DFT results

MoCl<sub>5</sub>* → MoCl<sub>4</sub>* + Cl* on Si-terminated tetragonal MoSi<sub>2</sub>(112) with 6.5 Cl/nm² preadsorbed, in-plane cell area 1.24 nm² by rev-vdW-DF2 (remark: this method missed its lab check on clean surfaces' barriers; the barrier may be far too high, as the path may not begin at the reactant's lowest pose; the saddle has no imaginary mode on a rigid slab; the surface itself rearranges; the layer rearranges into a higher form than its reference, and a lower one may exist; may include a further rebuilding of the surface; the saddle is mainly another motion than the bond's breaking; further bonds break past the saddle) => energy of the transition state relative to the gas-phase reactant 0.41 eV
Ga_Al substitutional defect near the Al<sub>2</sub>O<sub>3</sub>/Al<sub>0.25</sub>Ga<sub>0.75</sub>N(0001) interface, 4.8 Å deep in a-Al<sub>2</sub>O<sub>3</sub> on N-face Al<sub>0.25</sub>Ga<sub>0.75</sub>N (000-1), interface 2, 5 O neighbours by TASK (remark: one site in one model; shallow levels aren't counted) => stable charge across the gap of Al0.25Ga0.75N 0.00 e
reaction Ti(N(CH3)2)Cl* → TiCl* + N(CH3)2* on Si/Ti-terminated Ti5Si3(0001) by harmonic transition-state theory on rev-vdW-DF2 (remark: this method missed its lab check on barriers; the program warned about an electronic state) => log10 of the forward rate constant in s⁻¹ (200 °C) 6.9, log10 of the forward rate constant in s⁻¹ (300 °C) 7.9, log10 of the forward rate constant in s⁻¹ (400 °C) 8.6, log10 of the backward rate constant in s⁻¹ (300 °C, per site at unit coverages) 8.1
the gas-phase protolysis Si(OCH3)3(OH) + H2O → Si(OCH3)2(OH)2 + CH3OH by ωB97X-D3(BJ) => Si-O distance (reacting bond in the first reactant) 1.63 Å, Si-O Mayer bond order (reacting bond in the first reactant) 1.21, Hirshfeld charge on the Si in the first reactant 0.55 e, H-O distance (reacting bond in the second reactant) 0.96 Å, H-O Mayer bond order (reacting bond in the second reactant) 1.00
(Zn, Sb) co-doped rutile TiO<sub>2</sub> with 4 Zn and 8 Sb on Ti sites in 12 formula units, most stable of the configurations tested, unstressed P42/mnm structure by r²SCAN+rVV10 (remark: not checked against measurements) => mean bond length of Sb 1.990 Å, shortest bond of Sb 1.982 Å, effective coordination number of Sb 6, largest displacement of Sb from its ideal site 0.01 Å, mean bond length of Zn 2.068 Å, shortest bond of Zn 2.051 Å
hexagonal VN (vanadium nitride) (P-6m2, no. 187), vacancy-mediated rhodium diffusion, at a V lattice site with a paired V vacancy, rich limits bounded by the pure elements or by spontaneously forming vacancies, no competing compounds included by optB86b-vdW on r²SCAN geometries (remark: the same calculation in r2SCAN missed its lab check; diffusion in real samples may be far faster) => activation energy of diffusion with equilibrium vacancies (V-rich) 6.97 eV, activation energy of diffusion with equilibrium vacancies (N-rich) 4.24 eV
bixbyite indium(III) oxide (Ia-3, no. 206), mercury substituting for indium, charge 0, spin 1/2, on the In site with 6 O at a mean 2.19 Å, about C2 symmetry, nucleus: O with 1 Hg at 2.13 Å and 3 In at 2.19 to 2.23 Å, with the most spin, mean of 2 alike by hybrid DFT (HSE06) => principal ¹⁷O hyperfine value (smallest in size) -8.61 MHz, principal ¹⁷O hyperfine value (middle in size) -8.95 MHz, principal ¹⁷O hyperfine value (largest in size) -116 MHz, core-polarization part of the isotropic ¹⁷O hyperfine coupling 31.0 MHz
low quartz (silica), complex of zirconium substituting for silicon and phosphorus substituting for silicon, charge 0, spin 1/2, about C1 symmetry, nucleus: Zr with 5 O at 1.92 to 2.76 Å, part of the defect, 3.15 Å from the atom with the most spin by r²SCAN on HSE06 geometries (remark: this charge is never the stable one) => quadrupole coupling eQVzz/h of ⁹¹Zr 44.7 MHz, net spin on the atom (in its Voronoi cell) 0.002 electrons